- HfSiC₂ (P3m1), (112̄0)-oriented surface, 8.3-Å-thick slab: HSE03 calculated lowest direct bandgap 1.232 eV
- SrMgSe2 (R-3m), neutral Mg vacancy, under -1.5% of biaxial strain in the (0001) plane ({111} on the underlying cubic axes), 28-atom cell: PBEsol mean outward displacement of first-shell atoms from the defect site 0.134 angstrom, maximum host-atom displacement 0.152 angstrom
- MgCuZn₄O₆ (P3m1): PBE unit cell dimension a 3.279 angstrom, lattice constant c 15.81 angstrom
- Al3GaSbAs3 (R3m): MACE-MPA-0+D3(BJ) (machine-learned potential) longitudinal acoustic velocity (polycrystalline average) 5.222 km s⁻¹, S-wave velocity of the polycrystalline material 2.699 km s⁻¹, elastic Debye temperature θD 311.6 K
- Sc2AlN3 (Cmc21): PBE electron effective mass 0.50 m_0
- tetragonal BaFe₂As₂: PBE (remark: doubtful) unit cell dimension a 3.972 angstrom, lattice constant c 12.65 angstrom; vs expt.: a = 3.962, c = 13.017 Å (ThCr2Si2 type, 298 K)
- ordered HfSe₁.₅S₁.₅ (Pm): vdW-DF-C09 (remark: doubtful: the gap is so narrow that the bands may be crossed or inverted) calculated lowest direct bandgap 0.398 eV
- zinc-blende AlP (F4̄3m), point defect Se_P, 1/27 substitution: PBE+D3(BJ) (remark: doubtful: it includes the strain energy of another functional's geometry) substitution energy 0.4 eV
- MgS (P63mc), (10-10) surface, 10.4 Å film: r2SCAN valence band maximum below the vacuum level 6.3 eV
- Ga₂AlAsSb₂ (Imm2), (100)-oriented surface, 6.4-Å-thick slab: SCAN (remark: doubtful: it includes the strain energy of another functional's geometry) surface energy 0.7 J/m^2
- Ga3AlAs4 (Cm), (010) surface, 4.1 Å film: HSE06@PBE valence band maximum below the vacuum level 6.0 eV
- wurtzite ZnO (P6₃mc), (101̄0)-oriented surface, 5.6-Å-thick slab: PBE+rVV10L E_vac − E_CBM 4.6 eV; vs expt.: electron affinity 4.6 eV (single crystal, (10-10) face, sputtered and annealed, extrapolated to time zero after annealing, ARUPS)
- K₂TaSbO₆ (Fm3̄m), point defect N_O, 1/24 substitution: PBEsol unit cell dimension a 7.968 angstrom, mean dopant-site bond length (CN = 2) 1.997 angstrom, atomic volume change ΔΩ/Ω0 0.622 %
- NbMoAs₄ (C2/m), (100)-oriented surface, 16.8-Å-thick slab: PBE work function 4.7 eV
- ordered CuGa₀.₅Al₀.₅O₂ (Pnnm): PBEsol electron effective mass 0.56 m_0
- TaMoS4 (Pmmn), sheet, 2 layers: PBE+D3(BJ) work function 5.9 eV
- RuNiSi₂ (P2₁), (100)-oriented surface, 9.1-Å-thick slab: PBE work function 4.5 eV
- SiO2 (I-4), (110) surface, 12.5 Å film: PBE surface energy 1.6 J/m^2; vs expt.: SiO2 (phase not stated): mean surface energy 0.2577 J/m² (powder, filler surface in air, sum of dispersion and polar components, gravimetric wetting measurement)
- TiVO₄ (Cmmm), neutral point defect Va_O (next to 1 Ti and 2 V), 24 atoms per supercell, pure elements as reference: PBE E_f 3.2 eV
- Al₂Cu (P3̄m1), point defect Sn_Al, biaxial ε∥ = +2% in (0001) ({111} in cubic indices), 1/18 substitution: LDA N(E) within ~0.4 eV of EF 0.279 states/eV per atom
- ThSb (Fm3̄m), (001)-oriented surface, 18.9-Å-thick slab: LDA N(E) within ~0.2 eV of EF 0.823 states/eV per atom
- Ba3NBi (Pm-3m): HSE06 calculated band gap Eg 0.6 eV
- InGa₅N₆ (P3m1): HSE06 calculated largest gap near EF 1.855 eV, calculated gap between the highest occupied and lowest unoccupied levels 1.855 eV
- FePd (R3̄m): MEAM (force field) lowest Γ-point phonon frequency excluding acoustic modes (imaginary reported as negative) 90.82 cm-1
- YRh₂Si₂ (I4/mmm), point defect Co_Rh, 1/10 substitution: rSCAN N(E) within ~0.4 eV of EF 0.425 states/eV per atom
- ordered In₀.₅Ga₀.₂₅Al₀.₂₅As (Cm), (010)-oriented surface, 8.4-Å-thick slab: MS2 valence band maximum below the vacuum level 5.2 eV
- Sc₂SeTeS, freestanding sheet: HSE06 (remark: doubtful) E_vac − E_CBM 4.7 eV
- Co₂AgCu₄ (C2/m): PET-OMat-S (machine-learned potential) lowest Γ-point phonon frequency excluding acoustic modes (imaginary reported as negative) 82.88 cm-1
- Ti₅NbRu₆ (I4/mmm): PBEsol E_f -0.7 eV/atom
- Zn₂BiSbN₄ (I4̄m2): revPBE N(E) within ~0.4 eV of EF 0.205 states/eV per atom
- BiCuSeO (P4/nmm), (100)-oriented surface, 5.9-Å-thick slab: PBE work function 4.0 eV
- InAl₂N₃ (P3m1), (112̄0)-oriented surface, 4.9-Å-thick slab: PET-MAD-S 1.6 (machine-learned potential) surface energy 1.9 J/m^2